Calculated properties

| crystal | space group | theory | result |
|---|---|---|---|
| BiCl3 | Pnnm | r2SCAN+D4 | electron DOS mass 2.43 m₀; smallest splitting between the lowest and next conduction bands near the conduction band minimum 0.00 eV; lightest principal electron mass 0.69 m₀; largest principal value of the conduction-band effective mass tensor 2.55 m₀; energy separation to the next conduction band at the CBM 0.10 eV; valence-band DOS effective mass 1.59 m₀ |
| ThSrN<sub>2</sub> | P6<sub>3</sub>/mmc, hexagonal | DFT-HSE06 | theoretical minimum direct band gap 1.97 eV |
| Ba2LuBiO6 | R-3 | DFT-r2SCAN | average electron effective mass 0.40 m₀ |
| TiCdCs<sub>2</sub>Se<sub>4</sub> | Fddd, orthorhombic | DFT-r2SCAN | theoretical E<sub>P</sub> at the smallest direct gap 0.01 eV |
| Li2MgGa3 | R-3m | DFT-r2SCAN | formation energy per atom -0.3 eV atom⁻¹ |
| MgBeIn2Te5 | P1 | DFT-r2SCAN | theoretical band-gap energy 1.7 eV |
| HfBa<sub>2</sub>PoO<sub>6</sub> | R-3, rhombohedral | r2SCAN, averaged at 300 K | avg. m<sub>h</sub>* 0.49 m₀ |
| BeLiSb | R3m, rhombohedral | HSE06 with spin-orbit coupling where it matters | average electron effective mass 0.39 m₀ |